formula  space group  case  theory  result
Nb₃Ta₄  I4/mmm, No. 139  -  hybrid DFT (HSE06)  lowest optical phonon at the zone centre (negative if imaginary) 42.34 cm⁻¹
InZnRh₂  P4/mmm, No. 123  cell parameters taken from Rh₂ZnAl  DFT (r2SCAN)  lowest optical phonon at the zone centre (negative if imaginary) 170.0 cm⁻¹
AlAsSiSe  P3m1, No. 156  under uniaxial strain of +2% in the [112̄0] direction  rVV10  lowest optical phonon at the zone centre (negative if imaginary) 66.38 cm⁻¹
V3Co4Zn  R-3m  -  DFT (r2SCAN)  lowest optical phonon at the zone centre (negative if imaginary) 145.2 cm⁻¹
Ag₆AsPS₈  Pm, No. 6  ε = -2.4% along [100], all other strain components zero  DFT-PBEsol  lowest optical phonon at the zone centre (negative if imaginary) 21.63 cm⁻¹
titanite-type CaGe₂O₅  C2/c, No. 15  under uniaxial strain of -3% in the [010] direction  r2SCAN+D3(BJ)  lowest optical phonon at the zone centre (negative if imaginary) 85.92 cm⁻¹; mean electronic relative permittivity 3.512; long-wavelength refractive index (mean over directions) 1.874
MgZr3  I4/mmm  -0.75% biaxial strain in the (001) plane  DFT-PBEsol  lowest optical phonon at the zone centre (negative if imaginary) 105.7 cm⁻¹
HgPbS₂  Pmc2₁, No. 26  cell parameters taken from CdHgS₂  DFT-PBEsol  lowest optical phonon at the zone centre (negative if imaginary) -26.06 cm⁻¹
Zn₂Ni₄ScYSr₂  C222, No. 21  -  DFT-PBEsol  lowest optical phonon at the zone centre (negative if imaginary) 64.44 cm⁻¹
MgAuAl4  C2/m  -  MACE-MPA-0 (machine-learned potential)  lowest optical phonon at the zone centre (negative if imaginary) 49.13 cm⁻¹
PtMn₂Ge  P4/mmm, No. 123  under uniaxial strain of -3.6% in the [100] direction  SevenNet-0 (machine-learned potential)  lowest optical phonon at the zone centre (negative if imaginary) -55.68 cm⁻¹
Mg2ZnAs2  P3m1  -  DFT-PBEsol  lowest optical phonon at the zone centre (negative if imaginary) 92.30 cm⁻¹; mean lattice thermal conductivity at 300 K 2.058 W/(m K); lattice thermal conductivity across the c axis at 300 K 2.311 W/(m K); lattice thermal conductivity along the c axis at 300 K 1.554 W/(m K); mean lattice thermal conductivity at 300 K with a single isotope of each element 2.078 W/(m K)
ordered MgSe₀.₅Te₀.₅  R3m, No. 160  -  DFT-PBEsol  lowest optical phonon at the zone centre (negative if imaginary) 44.11 cm⁻¹; mean electronic relative permittivity 5.309; long-wavelength refractive index (mean over directions) 2.304
Sn₂Rh  I4/mcm, No. 140  -  DFT (r2SCAN)  lowest optical phonon at the zone centre (negative if imaginary) 88.76 cm⁻¹
Ti₂PbO₅  C2, No. 5  -  DFT (r2SCAN)  lowest optical phonon at the zone centre (negative if imaginary) -44.71 cm⁻¹
Y2ScInN4  Cmmm  +2.4% biaxial strain in the (001) plane, other dimensions held  DFT (r2SCAN)  lowest optical phonon at the zone centre (negative if imaginary) -49.34 cm⁻¹
Mg₂SrTeO₆  R3̄, No. 148  at 7.5 GPa  DFT-PBEsol  lowest optical phonon at the zone centre (negative if imaginary) 103.9 cm⁻¹; mean electronic relative permittivity 3.446; long-wavelength refractive index (mean over directions) 1.857; birefringence (extraordinary less ordinary index) 0.050
Zn₂Pt  P3̄m1, No. 164  -  DFT-PBEsol  lowest optical phonon at the zone centre (negative if imaginary) 83.04 cm⁻¹
MoPt2-type Pt₂V  -  biaxial ε∥ = -1.5%, (010) plane  DFT-PBEsol  lowest optical phonon at the zone centre (negative if imaginary) 110.5 cm⁻¹
Al₂RhNi  P4/mmm, No. 123  -  BEEF-vdW  lowest optical phonon at the zone centre (negative if imaginary) 120.8 cm⁻¹
K₂CsAs  Fm3̄m, No. 225  -  DFT (r2SCAN)  lowest optical phonon at the zone centre (negative if imaginary) 58.38 cm⁻¹
Sc2O2Se  P-3m1  -  DFT-PBEsol  lowest optical phonon at the zone centre (negative if imaginary) 150.0 cm⁻¹; mean electronic relative permittivity 7.353; long-wavelength refractive index (mean over directions) 2.712
tetragonal GaMn₃  -  under uniaxial strain of +1% in the [001] direction  DFT-PBEsol  lowest optical phonon at the zone centre (negative if imaginary) 163.8 cm⁻¹
Zn₄CuPt  C2/m, No. 12  -  PET-OMat-S (machine-learned potential)  lowest optical phonon at the zone centre (negative if imaginary) 72.42 cm⁻¹